Computed values

[DFT-PBEsol] NaBiS2 (sodium bismuth sulfide) in I41/amd, no. 141: volumetric mass density = 5.360 g/cm³, average nearest-neighbor distance = 2.799 Å, cell parameter a = 5.621 Å, c-axis lattice parameter = 11.61 Å, d_min(Bi–any atom) = 2.795 Å
[DFT-r2SCAN] CdRhIrTi in F-43m, no. 216: volumetric mass density = 12.30 g/cm³, average nearest-neighbor distance = 2.713 Å, cell parameter a = 6.265 Å, mean distance between the cadmium site and the 12 closest atoms = 2.853 Å
[DFT-HSE06] Sn2MgPb2S5 in R-3m, no. 166: volumetric mass density = 5.789 g/cm³, average nearest-neighbor distance = 2.855 Å, cell parameter a = 4.067 Å, c-axis lattice parameter = 50.25 Å, mean distance between the magnesium site and the 6 closest atoms = 2.717 Å
[DFT-r2SCAN] PbMg3SrN4 in Cm, no. 8: volumetric mass density = 5.341 g/cm³, average nearest-neighbor distance = 2.150 Å, cell parameter a = 12.14 Å, unit-cell parameter b = 3.498 Å, c-axis lattice parameter = 8.603 Å, lattice angle β of the conventional cell = 133.9 degrees
[DFT-r2SCAN] Mo2Al2CrC5 in R3m, no. 160: volumetric mass density = 6.081 g/cm³, average nearest-neighbor distance = 2.111 Å, cell parameter a = 3.006 Å, c-axis lattice parameter = 37.47 Å, mean distance between the chromium site and the 6 closest atoms = 2.084 Å
[r2SCAN+D3(BJ)] BiI (bismuth monoiodide) in F-43m, no. 216: volumetric mass density = 5.393 g/cm³, average nearest-neighbor distance = 3.226 Å, cell parameter a = 7.451 Å, d_min(Bi–any atom) = 3.226 Å
[DFT-HSE06] CuLi2IrH6 in P-3m1: volumetric mass density = 4.687 g/cm³, average nearest-neighbor distance = 1.785 Å, cell parameter a = 4.742 Å, c-axis lattice parameter = 5.016 Å, mean distance between the copper site and the 6 closest atoms = 2.003 Å
[r2SCAN+rVV10] Ge3Bi2Se2Te4 in R3m: volumetric mass density = 6.863 g/cm³, average nearest-neighbor distance = 2.872 Å, cell parameter a = 4.155 Å, c-axis lattice parameter = 63.33 Å, mean distance between the bismuth site and the 6 closest atoms = 3.134 Å
[DFT-HSE06] Zn5CdSe4Te2 in P31m, no. 157: volumetric mass density = 5.389 g/cm³, average nearest-neighbor distance = 2.516 Å, cell parameter a = 7.236 Å, c-axis lattice parameter = 6.866 Å, mean distance between the cadmium site and the 4 closest atoms = 2.676 Å
[DFT-r2SCAN] SrCaNb2O6 in Pmn21: volumetric mass density = 5.353 g/cm³, average nearest-neighbor distance = 2.123 Å, cell parameter a = 7.978 Å, unit-cell parameter b = 5.670 Å, c-axis lattice parameter = 5.616 Å, mean distance between the niobium site and the 6 closest atoms = 2.032 Å
[DFT-r2SCAN] SrPbTeO6 in P312: volumetric mass density = 6.260 g/cm³, average nearest-neighbor distance = 2.033 Å, cell parameter a = 5.465 Å, c-axis lattice parameter = 5.317 Å, mean distance between the lead site and the 6 closest atoms = 2.177 Å
[DFT-HSE06] Ca3P2 in P63/mmc: volumetric mass density = 1.967 g/cm³, average nearest-neighbor distance = 2.792 Å, cell parameter a = 4.731 Å, c-axis lattice parameter = 15.86 Å, average distance from the P site to the atoms in its nearest-neighbour shell = 2.876 Å [expt.: Ca3P2 (trigonal, R3m): density 2.51 g/cm³]